Relaxed structures from a DFT study of Rh(C2H4)2Cp adsorbed on Rh(211) precovered with 7.3 CO per nm²

They can include metastable forms and reference structures, such as a clean host or a free molecule. Learned potentials proposed many of the starting structures, and made any amorphous part.

A slab (C22H13O13Rh121), relaxed in rev-vdW-DF2 with the first 60 atoms held:
169
Lattice="13.4753 0 0 -2.6951 13.2031 0 0 0 27.5" pbc="T T F"
Rh 6.738 0 6
Rh -0.27 1.32 6
Rh 6.199 2.641 6
Rh -0.808 3.961 6
Rh 5.66 5.281 6
Rh -1.347 6.601 6
Rh 5.121 7.922 6
Rh -1.887 9.242 6
Rh 4.582 10.562 6
Rh -2.426 11.883 6
Rh 2.156 0.44 6.778
Rh 8.624 1.76 6.778
Rh 1.617 3.081 6.778
Rh 8.085 4.401 6.778
Rh 1.078 5.721 6.778
Rh 7.546 7.042 6.778
Rh 0.539 8.362 6.778
Rh 7.007 9.682 6.778
Rh 0 11.002 6.778
Rh 6.468 12.323 6.778
Rh 11.05 0.88 7.556
Rh 4.043 2.2 7.556
Rh 10.511 3.521 7.556
Rh 3.504 4.841 7.556
Rh 9.972 6.161 7.556
Rh 2.965 7.482 7.556
Rh 9.433 8.802 7.556
Rh 2.426 10.122 7.556
Rh 8.894 11.443 7.556
Rh 1.887 12.763 7.556
Rh 0 0 8.334
Rh 6.468 1.32 8.334
Rh -0.539 2.641 8.334
Rh 5.929 3.961 8.334
Rh -1.078 5.281 8.334
Rh 5.39 6.601 8.334
Rh -1.617 7.922 8.334
Rh 4.851 9.242 8.334
Rh -2.156 10.562 8.334
Rh 4.312 11.883 8.334
Rh 8.894 0.44 9.112
Rh 1.887 1.76 9.112
Rh 8.355 3.081 9.112
Rh 1.347 4.401 9.112
Rh 7.816 5.721 9.112
Rh 0.808 7.042 9.112
Rh 7.277 8.362 9.112
Rh 0.27 9.682 9.112
Rh 6.738 11.002 9.112
Rh -0.269 12.323 9.112
Rh 4.312 0.88 9.89
Rh 10.78 2.2 9.89
Rh 3.773 3.521 9.89
Rh 10.241 4.841 9.89
Rh 3.234 6.161 9.89
Rh 9.702 7.482 9.89
Rh 2.695 8.802 9.89
Rh 9.163 10.122 9.89
Rh 2.156 11.443 9.89
Rh 8.624 12.763 9.89
Rh 6.183 2.642 10.645
Rh -0.809 3.961 10.647
Rh 5.649 5.294 10.642
Rh 11.577 9.242 10.648
Rh 4.576 10.558 10.63
Rh 11.045 11.886 10.645
Rh 4.036 13.185 10.627
Rh 13.193 1.319 10.652
Rh -1.348 6.6 10.656
Rh 5.116 7.917 10.658
Rh 2.134 0.444 11.42
Rh 8.607 1.755 11.402
Rh 1.599 3.077 11.416
Rh 8.077 4.4 11.402
Rh 1.063 5.727 11.438
Rh 7.518 7.035 11.429
Rh 0.52 8.353 11.43
Rh 6.991 9.688 11.421
Rh -0.03 11.007 11.418
Rh 6.447 12.314 11.421
Rh 11.047 0.87 12.204
Rh 4.059 2.181 12.234
Rh 10.505 3.521 12.205
Rh 3.52 4.839 12.189
Rh 9.954 6.153 12.203
Rh 2.978 7.485 12.186
Rh 9.425 8.801 12.193
Rh 2.404 10.142 12.189
Rh 8.885 11.454 12.201
Rh 1.867 12.772 12.193
Rh 11.264 10.562 12.947
Rh 6.46 1.292 12.974
Rh 12.909 2.63 12.954
Rh 5.95 3.942 12.989
Rh 11.801 7.932 13.048
Rh 4.845 9.235 12.973
Rh 4.289 11.889 12.987
Rh 13.443 0.012 13.098
Rh 12.359 5.246 13.076
Rh 5.373 6.6 13.223
Rh 8.855 0.431 13.678
Rh 8.318 3.06 13.708
Rh 7.242 8.376 13.681
Rh 1.911 1.778 13.762
Rh 1.305 4.346 13.841
Rh 7.74 5.672 13.778
Rh 0.184 9.715 13.846
Rh -0.296 12.325 13.841
Rh 0.726 7.049 13.892
Rh 6.632 11 13.861
Rh 3.16 6.159 14.48
Rh 9.631 7.442 14.55
Rh 2.695 8.843 14.491
Rh 9.138 10.136 14.526
Rh 2.209 11.444 14.516
Rh 4.373 0.863 14.629
Rh 10.745 2.179 14.56
Rh 3.812 3.579 14.581
Rh 10.159 4.835 14.573
Rh 8.61 12.758 14.595
C 0.986 0.33 14.88
C -0.18 5.248 14.911
C -0.768 8.181 14.892
Rh 6.317 2.588 15.295
C -0.484 10.942 15.292
C 5.736 6.646 15.442
C 2.023 3.495 15.559
H 5.947 7.707 15.647
C 6.185 10.978 15.645
C 6.816 5.668 15.686
C 1.97 7.391 15.703
C 8.768 8.686 15.886
C 2.91 10.142 15.948
H 7.02 0.055 16.003
O 0.668 0.353 16.024
H 8.561 1.075 16.024
C 10.094 3.431 16.006
O -0.549 5.193 16.032
C 4.495 6.111 16.046
O -1.157 8.103 16.007
C 9.323 11.442 16.029
C 11.283 0.95 16.074
C 10.129 6.213 16.079
C 7.494 1.002 16.265
C 6.179 4.449 16.287
C 4.721 4.679 16.337
H 7.662 6.046 16.273
O -0.813 10.893 16.418
C 1.724 13.008 16.626
H 2.634 1.021 16.735
C 3.721 1.027 16.686
O 1.669 3.35 16.672
H 1.132 12.097 16.726
H 4.023 6.71 16.834
O 1.647 7.264 16.833
O 5.964 10.984 16.778
O 8.239 8.598 16.933
H 2.735 12.929 17.02
H 4.186 1.905 17.137
O 9.75 3.366 17.127
O 3.169 10.252 17.087
O 11.429 0.996 17.231
H 4.148 4.236 17.158
H 6.629 4.18 17.25
O 10.238 6.256 17.239
O 9.617 11.451 17.156
C 6.987 1.845 17.254
H 7.665 2.546 17.741
H 6.09 1.585 17.821

A slab (C22H13O13Rh121), relaxed in rev-vdW-DF2 with the first 60 atoms held:
169
Lattice="13.4753 0 0 -2.6951 13.2031 0 0 0 27.5" pbc="T T F"
Rh 6.738 0 6
Rh -0.27 1.32 6
Rh 6.199 2.641 6
Rh -0.808 3.961 6
Rh 5.66 5.281 6
Rh -1.347 6.601 6
Rh 5.121 7.922 6
Rh -1.887 9.242 6
Rh 4.582 10.562 6
Rh -2.426 11.883 6
Rh 2.156 0.44 6.778
Rh 8.624 1.76 6.778
Rh 1.617 3.081 6.778
Rh 8.085 4.401 6.778
Rh 1.078 5.721 6.778
Rh 7.546 7.042 6.778
Rh 0.539 8.362 6.778
Rh 7.007 9.682 6.778
Rh 0 11.002 6.778
Rh 6.468 12.323 6.778
Rh 11.05 0.88 7.556
Rh 4.043 2.2 7.556
Rh 10.511 3.521 7.556
Rh 3.504 4.841 7.556
Rh 9.972 6.161 7.556
Rh 2.965 7.482 7.556
Rh 9.433 8.802 7.556
Rh 2.426 10.122 7.556
Rh 8.894 11.443 7.556
Rh 1.887 12.763 7.556
Rh 0 0 8.334
Rh 6.468 1.32 8.334
Rh -0.539 2.641 8.334
Rh 5.929 3.961 8.334
Rh -1.078 5.281 8.334
Rh 5.39 6.601 8.334
Rh -1.617 7.922 8.334
Rh 4.851 9.242 8.334
Rh -2.156 10.562 8.334
Rh 4.312 11.883 8.334
Rh 8.894 0.44 9.112
Rh 1.887 1.76 9.112
Rh 8.355 3.081 9.112
Rh 1.347 4.401 9.112
Rh 7.816 5.721 9.112
Rh 0.808 7.042 9.112
Rh 7.277 8.362 9.112
Rh 0.27 9.682 9.112
Rh 6.738 11.002 9.112
Rh -0.269 12.323 9.112
Rh 4.312 0.88 9.89
Rh 10.78 2.2 9.89
Rh 3.773 3.521 9.89
Rh 10.241 4.841 9.89
Rh 3.234 6.161 9.89
Rh 9.702 7.482 9.89
Rh 2.695 8.802 9.89
Rh 9.163 10.122 9.89
Rh 2.156 11.443 9.89
Rh 8.624 12.763 9.89
Rh 13.198 1.318 10.633
Rh 6.192 2.633 10.646
Rh 5.656 5.276 10.629
Rh 5.114 7.923 10.646
Rh 11.584 9.247 10.649
Rh 4.57 10.558 10.647
Rh 11.035 11.879 10.65
Rh 12.658 3.962 10.65
Rh 12.119 6.598 10.655
Rh 4.03 13.19 10.662
Rh 2.135 0.441 11.409
Rh 8.607 1.743 11.412
Rh 1.598 3.075 11.416
Rh 8.064 4.398 11.39
Rh 1.061 5.715 11.412
Rh 7.525 7.037 11.43
Rh 0.52 8.359 11.412
Rh 6.978 9.672 11.441
Rh -0.018 11.001 11.42
Rh 6.43 12.313 11.439
Rh 11.044 0.882 12.183
Rh 4.031 2.183 12.187
Rh 10.515 3.532 12.2
Rh 3.513 4.85 12.186
Rh 9.969 6.146 12.21
Rh 2.947 7.482 12.166
Rh 9.435 8.788 12.202
Rh 2.429 10.109 12.214
Rh 8.873 11.444 12.199
Rh 1.883 12.771 12.196
Rh 13.451 0.022 12.948
Rh 12.927 2.626 12.956
Rh 5.917 3.978 12.953
Rh 5.382 6.58 12.995
Rh 11.796 7.901 13.028
Rh 4.852 9.23 13.026
Rh 6.437 1.322 13.094
Rh 12.357 5.255 13.091
Rh 11.258 10.568 13.08
Rh 4.343 11.856 13.145
Rh 8.337 3.112 13.701
Rh 7.22 8.327 13.736
Rh -0.318 12.346 13.724
Rh 8.905 0.44 13.761
Rh 1.784 1.742 13.85
Rh 1.339 4.383 13.754
Rh 7.747 5.681 13.795
Rh 0.782 7.038 13.821
Rh 0.214 9.661 13.835
Rh 6.715 10.946 13.84
Rh 10.828 2.219 14.535
Rh 3.8 3.49 14.511
Rh 3.257 6.161 14.484
Rh 9.589 7.487 14.49
Rh 2.73 8.772 14.527
Rh 9.133 10.143 14.513
Rh 8.674 12.773 14.545
Rh 4.251 0.903 14.582
Rh 10.137 4.795 14.584
Rh 2.092 11.457 14.591
C 7.536 1.646 14.838
C -0.037 5.375 14.872
C -0.703 8.098 14.861
C -1.19 10.893 14.855
C 3.984 11.952 15.105
Rh 5.298 7.708 15.473
C 1.119 1.596 15.572
C 2.91 4.665 15.829
C 1.696 9.915 15.846
C 7.435 5.524 15.903
C 6.718 10.393 15.891
C 10.649 0.8 15.963
O 7.347 1.711 16.011
C 4.466 2.341 16.015
C 11.023 3.515 15.986
O -0.267 5.318 16.034
O -1.125 8.016 15.968
O -1.418 10.91 16.019
C 9.382 11.645 15.973
C 1.375 12.752 16.045
H 6.645 4.79 16.091
O 4.464 12.209 16.146
H 7.718 10.009 16.183
C 8.82 5.167 16.277
C 7.217 6.941 16.323
H 6.637 11.424 16.278
C 8.609 7.517 16.39
C 9.537 6.418 16.504
C 5.683 9.506 16.46
H 4.712 10 16.539
O 0.737 1.513 16.654
H 2.595 7.117 16.701
H 8.972 4.286 16.905
O 2.468 4.637 16.921
H 8.802 8.451 16.924
O 1.292 9.725 16.934
H 10.504 6.482 17.007
C 3.512 7.647 16.977
O 10.266 0.721 17.069
O 4.754 2.443 17.143
O 11.312 3.633 17.113
O 9.612 11.536 17.114
O 1.045 12.692 17.163
H 4.655 5.839 17.377
C 4.632 6.929 17.412
H 6.823 6.978 17.351
H 3.353 8.648 17.372
H 6.003 9.167 17.462
H 5.242 7.38 18.198

A slab (C22H13O13Rh121), relaxed in rev-vdW-DF2 with the first 60 atoms held:
169
Lattice="13.4753 0 0 -2.6951 13.2031 0 0 0 27.5" pbc="T T F"
Rh 6.738 0 6
Rh -0.27 1.32 6
Rh 6.199 2.641 6
Rh -0.808 3.961 6
Rh 5.66 5.281 6
Rh -1.347 6.601 6
Rh 5.121 7.922 6
Rh -1.887 9.242 6
Rh 4.582 10.562 6
Rh -2.426 11.883 6
Rh 2.156 0.44 6.778
Rh 8.624 1.76 6.778
Rh 1.617 3.081 6.778
Rh 8.085 4.401 6.778
Rh 1.078 5.721 6.778
Rh 7.546 7.042 6.778
Rh 0.539 8.362 6.778
Rh 7.007 9.682 6.778
Rh 0 11.002 6.778
Rh 6.468 12.323 6.778
Rh 11.05 0.88 7.556
Rh 4.043 2.2 7.556
Rh 10.511 3.521 7.556
Rh 3.504 4.841 7.556
Rh 9.972 6.161 7.556
Rh 2.965 7.482 7.556
Rh 9.433 8.802 7.556
Rh 2.426 10.122 7.556
Rh 8.894 11.443 7.556
Rh 1.887 12.763 7.556
Rh 0 0 8.334
Rh 6.468 1.32 8.334
Rh -0.539 2.641 8.334
Rh 5.929 3.961 8.334
Rh -1.078 5.281 8.334
Rh 5.39 6.601 8.334
Rh -1.617 7.922 8.334
Rh 4.851 9.242 8.334
Rh -2.156 10.562 8.334
Rh 4.312 11.883 8.334
Rh 8.894 0.44 9.112
Rh 1.887 1.76 9.112
Rh 8.355 3.081 9.112
Rh 1.347 4.401 9.112
Rh 7.816 5.721 9.112
Rh 0.808 7.042 9.112
Rh 7.277 8.362 9.112
Rh 0.27 9.682 9.112
Rh 6.738 11.002 9.112
Rh -0.269 12.323 9.112
Rh 4.312 0.88 9.89
Rh 10.78 2.2 9.89
Rh 3.773 3.521 9.89
Rh 10.241 4.841 9.89
Rh 3.234 6.161 9.89
Rh 9.702 7.482 9.89
Rh 2.695 8.802 9.89
Rh 9.163 10.122 9.89
Rh 2.156 11.443 9.89
Rh 8.624 12.763 9.89
Rh 13.188 1.323 10.65
Rh 6.181 2.642 10.641
Rh -0.81 3.964 10.646
Rh 5.65 5.291 10.641
Rh 4.569 10.553 10.632
Rh 4.033 13.186 10.616
Rh 12.125 6.599 10.654
Rh 5.108 7.91 10.658
Rh 11.577 9.238 10.657
Rh 11.034 11.883 10.66
Rh 2.129 0.445 11.409
Rh 8.603 1.761 11.397
Rh 1.596 3.083 11.409
Rh 8.074 4.396 11.399
Rh 1.066 5.728 11.435
Rh 7.521 7.03 11.424
Rh 0.52 8.358 11.422
Rh 6.984 9.672 11.409
Rh -0.028 11.004 11.415
Rh 6.447 12.318 11.405
Rh 11.042 0.876 12.201
Rh 4.053 2.188 12.224
Rh 10.496 3.518 12.203
Rh 3.523 4.839 12.187
Rh 9.955 6.152 12.201
Rh 2.972 7.492 12.189
Rh 9.434 8.802 12.201
Rh 2.41 10.148 12.199
Rh 8.896 11.452 12.21
Rh 1.865 12.769 12.181
Rh 12.904 2.635 12.95
Rh 6.453 1.279 12.958
Rh 5.947 3.932 12.992
Rh 11.81 7.91 13.04
Rh 11.255 10.565 13.049
Rh 4.301 11.894 12.982
Rh 13.423 0.032 13.095
Rh 12.354 5.239 13.076
Rh 4.873 9.26 13.089
Rh 5.406 6.584 13.19
Rh 8.847 0.423 13.681
Rh 1.901 1.791 13.749
Rh 8.307 3.046 13.713
Rh 7.276 8.373 13.684
Rh 6.713 11.037 13.689
Rh 1.304 4.354 13.844
Rh 7.753 5.654 13.771
Rh 0.199 9.694 13.832
Rh -0.299 12.352 13.795
Rh 0.748 7.035 13.869
Rh 3.196 6.159 14.472
Rh 2.136 11.47 14.518
Rh 4.323 0.86 14.614
Rh 10.731 2.18 14.553
Rh 3.81 3.576 14.58
Rh 10.153 4.836 14.569
Rh 9.643 7.444 14.55
Rh 2.678 8.834 14.575
Rh 9.069 10.135 14.577
Rh 8.559 12.764 14.606
C 0.938 0.413 14.861
C -0.235 5.13 14.904
C -0.718 8.093 14.879
C -1.193 10.835 14.876
C 4.565 9.461 15.035
Rh 6.297 2.514 15.285
C 5.823 6.573 15.45
C 2.046 3.615 15.586
C 6.865 5.566 15.7
C 1.958 7.248 15.714
H 6.086 7.612 15.672
C 8.708 8.644 15.889
O 0.663 0.372 16.015
H 8.459 0.846 15.961
C 10.029 3.42 15.984
O -0.596 5.109 16.026
C 4.558 6.079 16.03
O -1.078 8.046 16.005
O 5.123 9.78 16.027
C 2.031 10.105 15.996
O -1.535 10.797 16.011
H 4.159 13.127 15.983
C 11.312 0.996 16.069
C 10.151 6.215 16.077
C 8.871 11.427 16.114
C 7.39 0.845 16.226
C 6.194 4.367 16.295
C 4.744 4.645 16.337
H 7.728 5.916 16.279
H 0.648 12.243 16.647
C 1.409 13.024 16.611
C 3.65 1.15 16.668
H 2.579 1.33 16.699
O 1.696 3.503 16.704
H 4.098 6.7 16.81
O 1.631 7.075 16.835
O 8.173 8.497 16.926
H 2.377 12.753 17.037
H 4.253 1.925 17.14
O 9.662 3.351 17.099
O 1.783 10.104 17.142
O 11.526 1.074 17.213
C 6.962 1.717 17.227
H 4.153 4.224 17.156
O 10.273 6.254 17.236
H 6.632 4.077 17.258
O 8.877 11.405 17.279
H 7.687 2.381 17.699
H 6.068 1.498 17.815

A slab (C22H13O13Rh121), relaxed in rev-vdW-DF2 with the first 60 atoms held:
169
Lattice="13.4753 0 0 -2.6951 13.2031 0 0 0 27.5" pbc="T T F"
Rh 6.738 0 6
Rh -0.27 1.32 6
Rh 6.199 2.641 6
Rh -0.808 3.961 6
Rh 5.66 5.281 6
Rh -1.347 6.601 6
Rh 5.121 7.922 6
Rh -1.887 9.242 6
Rh 4.582 10.562 6
Rh -2.426 11.883 6
Rh 2.156 0.44 6.778
Rh 8.624 1.76 6.778
Rh 1.617 3.081 6.778
Rh 8.085 4.401 6.778
Rh 1.078 5.721 6.778
Rh 7.546 7.042 6.778
Rh 0.539 8.362 6.778
Rh 7.007 9.682 6.778
Rh 0 11.002 6.778
Rh 6.468 12.323 6.778
Rh 11.05 0.88 7.556
Rh 4.043 2.2 7.556
Rh 10.511 3.521 7.556
Rh 3.504 4.841 7.556
Rh 9.972 6.161 7.556
Rh 2.965 7.482 7.556
Rh 9.433 8.802 7.556
Rh 2.426 10.122 7.556
Rh 8.894 11.443 7.556
Rh 1.887 12.763 7.556
Rh 0 0 8.334
Rh 6.468 1.32 8.334
Rh -0.539 2.641 8.334
Rh 5.929 3.961 8.334
Rh -1.078 5.281 8.334
Rh 5.39 6.601 8.334
Rh -1.617 7.922 8.334
Rh 4.851 9.242 8.334
Rh -2.156 10.562 8.334
Rh 4.312 11.883 8.334
Rh 8.894 0.44 9.112
Rh 1.887 1.76 9.112
Rh 8.355 3.081 9.112
Rh 1.347 4.401 9.112
Rh 7.816 5.721 9.112
Rh 0.808 7.042 9.112
Rh 7.277 8.362 9.112
Rh 0.27 9.682 9.112
Rh 6.738 11.002 9.112
Rh -0.269 12.323 9.112
Rh 4.312 0.88 9.89
Rh 10.78 2.2 9.89
Rh 3.773 3.521 9.89
Rh 10.241 4.841 9.89
Rh 3.234 6.161 9.89
Rh 9.702 7.482 9.89
Rh 2.695 8.802 9.89
Rh 9.163 10.122 9.89
Rh 2.156 11.443 9.89
Rh 8.624 12.763 9.89
Rh 13.196 1.323 10.64
Rh 6.19 2.631 10.642
Rh 5.657 5.279 10.629
Rh 5.108 7.921 10.646
Rh 11.582 9.233 10.649
Rh 4.565 10.56 10.647
Rh 11.026 11.874 10.64
Rh 12.66 3.968 10.653
Rh 12.109 6.602 10.668
Rh 4.034 13.188 10.66
Rh 2.132 0.433 11.38
Rh 8.611 1.746 11.415
Rh 1.6 3.084 11.404
Rh 8.061 4.393 11.389
Rh 1.06 5.721 11.408
Rh 7.527 7.037 11.426
Rh 0.502 8.36 11.431
Rh 6.987 9.675 11.428
Rh -0.01 11 11.412
Rh 6.431 12.316 11.451
Rh 11.054 0.883 12.192
Rh 4.051 2.197 12.184
Rh 10.524 3.539 12.191
Rh 3.494 4.841 12.189
Rh 9.963 6.141 12.21
Rh 2.961 7.481 12.16
Rh 9.433 8.788 12.219
Rh 2.436 10.107 12.219
Rh 8.878 11.456 12.206
Rh 1.881 12.771 12.189
Rh 13.469 0.01 12.931
Rh 5.897 3.963 12.949
Rh 5.389 6.591 13.012
Rh 4.85 9.237 13.004
Rh 11.277 10.557 13.05
Rh 6.43 1.304 13.074
Rh 12.922 2.61 13.075
Rh 12.361 5.288 13.088
Rh 11.842 7.917 13.127
Rh 4.358 11.847 13.16
Rh 1.881 1.72 13.715
Rh 8.312 3.099 13.7
Rh 7.714 5.659 13.749
Rh 0.837 7.048 13.747
Rh 7.225 8.336 13.713
Rh -0.331 12.358 13.734
Rh 8.894 0.43 13.836
Rh 1.319 4.377 13.836
Rh 0.243 9.67 13.819
Rh 6.743 10.954 13.824
Rh 10.762 2.247 14.5
Rh 3.283 6.16 14.469
Rh 9.579 7.457 14.528
Rh 2.736 8.761 14.538
Rh 9.1 10.117 14.468
Rh 4.231 0.896 14.6
Rh 3.806 3.501 14.551
Rh 10.098 4.78 14.587
Rh 2.098 11.469 14.559
Rh 8.751 12.797 14.562
C 7.406 1.67 14.83
C -1.266 10.893 14.824
C 0.514 2.713 14.87
C -0.04 5.554 14.88
C 11.417 7.944 15.123
C 3.996 11.824 15.132
Rh 5.334 7.876 15.454
C 10.05 0.7 15.648
C 1.333 9.795 15.63
C 7.304 5.454 15.821
C 3.055 4.769 15.901
C 7.043 10.474 15.864
O 7.135 1.729 15.987
O 0.29 2.539 16.022
C 10.939 3.489 16.004
H 6.499 4.725 15.966
O -0.324 5.566 16.032
O -1.582 10.876 15.968
C 1.38 12.715 16.042
C 4.313 2.305 16.078
H 8.121 10.2 16.142
C 8.672 5.069 16.224
O -1.517 8.092 16.153
O 4.487 12.008 16.184
C 9.735 12.713 16.152
C 7.086 6.855 16.298
H 6.907 11.488 16.272
C 8.482 7.409 16.423
C 9.389 6.304 16.527
C 6.122 9.517 16.525
H 2.559 7.562 16.672
O 0.964 9.654 16.745
O 9.678 0.589 16.769
H 8.799 4.161 16.818
C 3.494 8.102 16.871
H 5.22 10.041 16.853
O 2.658 4.798 17.009
H 8.684 8.332 16.969
O 11.2 3.596 17.137
H 10.333 6.336 17.073
O 4.511 2.365 17.228
H 3.379 9.137 17.195
O 1.063 12.61 17.16
O 10.223 12.802 17.188
H 6.676 6.809 17.323
C 4.558 7.354 17.413
H 6.614 9.058 17.397
H 4.472 6.27 17.499
H 5.179 7.828 18.177

A slab (C22H13O13Rh121), relaxed in rev-vdW-DF2 with the first 60 atoms held:
169
Lattice="13.4753 0 0 -2.6951 13.2031 0 0 0 27.5" pbc="T T F"
Rh 6.738 0 6
Rh -0.27 1.32 6
Rh 6.199 2.641 6
Rh -0.808 3.961 6
Rh 5.66 5.281 6
Rh -1.347 6.601 6
Rh 5.121 7.922 6
Rh -1.887 9.242 6
Rh 4.582 10.562 6
Rh -2.426 11.883 6
Rh 2.156 0.44 6.778
Rh 8.624 1.76 6.778
Rh 1.617 3.081 6.778
Rh 8.085 4.401 6.778
Rh 1.078 5.721 6.778
Rh 7.546 7.042 6.778
Rh 0.539 8.362 6.778
Rh 7.007 9.682 6.778
Rh 0 11.002 6.778
Rh 6.468 12.323 6.778
Rh 11.05 0.88 7.556
Rh 4.043 2.2 7.556
Rh 10.511 3.521 7.556
Rh 3.504 4.841 7.556
Rh 9.972 6.161 7.556
Rh 2.965 7.482 7.556
Rh 9.433 8.802 7.556
Rh 2.426 10.122 7.556
Rh 8.894 11.443 7.556
Rh 1.887 12.763 7.556
Rh 0 0 8.334
Rh 6.468 1.32 8.334
Rh -0.539 2.641 8.334
Rh 5.929 3.961 8.334
Rh -1.078 5.281 8.334
Rh 5.39 6.601 8.334
Rh -1.617 7.922 8.334
Rh 4.851 9.242 8.334
Rh -2.156 10.562 8.334
Rh 4.312 11.883 8.334
Rh 8.894 0.44 9.112
Rh 1.887 1.76 9.112
Rh 8.355 3.081 9.112
Rh 1.347 4.401 9.112
Rh 7.816 5.721 9.112
Rh 0.808 7.042 9.112
Rh 7.277 8.362 9.112
Rh 0.27 9.682 9.112
Rh 6.738 11.002 9.112
Rh -0.269 12.323 9.112
Rh 4.312 0.88 9.89
Rh 10.78 2.2 9.89
Rh 3.773 3.521 9.89
Rh 10.241 4.841 9.89
Rh 3.234 6.161 9.89
Rh 9.702 7.482 9.89
Rh 2.695 8.802 9.89
Rh 9.163 10.122 9.89
Rh 2.156 11.443 9.89
Rh 8.624 12.763 9.89
Rh 6.72 -0.001 10.65
Rh 13.193 1.315 10.648
Rh 6.184 2.637 10.649
Rh 12.655 3.958 10.633
Rh 5.636 5.277 10.64
Rh 5.106 7.92 10.638
Rh 4.566 10.562 10.636
Rh 12.108 6.599 10.652
Rh 11.57 9.238 10.657
Rh 11.031 11.879 10.656
Rh 2.138 0.431 11.423
Rh 8.603 1.756 11.421
Rh 1.592 3.07 11.408
Rh 8.062 4.397 11.402
Rh 1.055 5.719 11.403
Rh 7.525 7.034 11.408
Rh 0.52 8.359 11.422
Rh 6.985 9.683 11.414
Rh -0.03 10.994 11.408
Rh 6.44 12.321 11.408
Rh 11.05 0.884 12.206
Rh 4.051 2.193 12.207
Rh 10.519 3.52 12.181
Rh 3.5 4.837 12.178
Rh 9.977 6.166 12.206
Rh 2.971 7.484 12.201
Rh 9.432 8.8 12.201
Rh 2.424 10.125 12.186
Rh 8.893 11.448 12.203
Rh 1.886 12.769 12.21
Rh -0.541 2.662 12.981
Rh 5.921 3.982 12.979
Rh -1.071 5.26 12.975
Rh 5.387 6.612 12.992
Rh 4.86 9.238 12.994
Rh 11.303 10.558 12.979
Rh 4.298 11.864 12.982
Rh 6.438 1.332 13.11
Rh 11.818 7.91 13.101
Rh 10.73 13.191 13.074
Rh 8.349 3.127 13.747
Rh 1.334 4.401 13.694
Rh 7.766 5.714 13.698
Rh 7.228 8.342 13.69
Rh 6.674 11.002 13.704
Rh 8.855 0.42 13.761
Rh 1.839 1.78 13.77
Rh 0.797 6.999 13.759
Rh 0.256 9.697 13.766
Rh -0.298 12.287 13.769
Rh 3.767 3.534 14.541
Rh 10.253 4.847 14.533
Rh 2.75 8.814 14.538
Rh 4.28 0.855 14.579
Rh 10.847 2.23 14.558
Rh 3.259 6.142 14.555
Rh 9.604 7.476 14.594
Rh 9.092 10.092 14.551
Rh 2.205 11.441 14.588
Rh 8.526 12.767 14.579
C 0.984 0.221 14.828
C -0.568 8.101 14.844
C 7.533 1.583 14.862
C 11.463 3.75 15.743
C 3.419 10.27 15.749
C 4.335 4.984 15.837
C 8.216 11.293 15.931
O 0.684 0.172 15.983
O 7.318 1.594 16.031
C 3.69 2.163 16.015
C 2.867 7.449 16.026
O -0.821 8.016 16.009
C 9.679 8.898 16.046
C 2.313 12.863 16.033
C 11.177 0.929 16.077
C 9.762 6.076 16.055
H -0.911 10.894 16.389
O 12.186 3.939 16.643
O 4.151 10.392 16.656
O 4.977 5.101 16.807
O 7.747 11.177 17
O 3.378 2.126 17.145
O 11.261 0.961 17.242
O 9.602 5.984 17.211
O 2.703 7.435 17.191
O 9.922 8.971 17.189
C -0.248 11.038 17.241
O 2.648 12.942 17.151
H 0.948 9.131 17.297
C 0.714 10.096 17.735
H -0.908 13.019 18.08
C -0.28 12.137 18.167
H -1.529 7.78 18.605
C 1.33 10.657 18.901
H 10.423 11.954 19.067
Rh -0.879 10.317 19.243
C 0.723 11.915 19.164
H 9.874 10.236 19.436
H 2.12 10.192 19.484
C -1.601 8.282 19.573
C 10.577 11.042 19.648
H 0.501 8.101 20.038
H 10.875 8.315 20.01
H 0.969 12.588 19.98
C -0.471 8.472 20.367
C -2.167 11.072 20.839
H -1.748 12.007 21.215
H -0.561 8.672 21.436
H 11.181 10.285 21.586
